Calculated properties

Mn₂Co₂Pt₂AlGa (P-4m2, tetragonal), (1+1) SL / PBEsol+DMFT / largest screened d-shell local moment in the paramagnetic phase 3.681 μ_B / maximum equal-time d-shell moment 3.814 μ_B
TaTiSi (P4/mbm), 1 + 1 superlattice / PBEsol+DMFT / largest screened d-shell local moment in the paramagnetic phase 0.117 μ_B / maximum equal-time d-shell moment 1.619 μ_B / effective mass enhancement 1.103
ScPtPdCd (I-4m2, tetragonal) / PBEsol+DMFT / largest screened d-shell local moment in the paramagnetic phase 0.000 μ_B / maximum equal-time d-shell moment 0.672 μ_B / effective mass enhancement 1.005
W₂RuAg (P4/mmm, tetragonal) / PBEsol+DMFT / largest screened d-shell local moment in the paramagnetic phase 0.111 μ_B / maximum equal-time d-shell moment 1.527 μ_B / effective mass enhancement 1.081
Sc₄CoZnGa₂ (R-3m, rhombohedral) / PBEsol+DMFT / largest screened d-shell local moment in the paramagnetic phase 0.616 μ_B / maximum equal-time d-shell moment 1.555 μ_B / effective mass enhancement 1.494
PdB (Pnma, orthorhombic) / PBEsol+DMFT / largest screened d-shell local moment in the paramagnetic phase 0.000 μ_B / maximum equal-time d-shell moment 0.865 μ_B / effective mass enhancement 1.033
Mn₂FePb₃ (Cmmm, orthorhombic) / PBEsol+DMFT / largest screened d-shell local moment in the paramagnetic phase 2.913 μ_B / maximum equal-time d-shell moment 3.208 μ_B
FePd₅ (Cmmm, orthorhombic) / PBEsol+DMFT / largest screened d-shell local moment in the paramagnetic phase 3.074 μ_B / maximum equal-time d-shell moment 3.171 μ_B
niobium diarsenide (C2/m, monoclinic) / PBEsol+DMFT / largest screened d-shell local moment in the paramagnetic phase 0.000 μ_B / maximum equal-time d-shell moment 1.711 μ_B / effective mass enhancement 1.059
ruthenium diboride (Pmmn, orthorhombic) / PBEsol+DMFT / largest screened d-shell local moment in the paramagnetic phase 0.000 μ_B / maximum equal-time d-shell moment 1.505 μ_B / effective mass enhancement 1.074
MoRuSi (P-6m2, hexagonal) / PBEsol+DMFT / largest screened d-shell local moment in the paramagnetic phase 0.073 μ_B / maximum equal-time d-shell moment 1.772 μ_B / effective mass enhancement 1.128
CdTi₂C (R-3m, rhombohedral) / PBEsol+DMFT / largest screened d-shell local moment in the paramagnetic phase 0.076 μ_B / maximum equal-time d-shell moment 1.579 μ_B / effective mass enhancement 1.103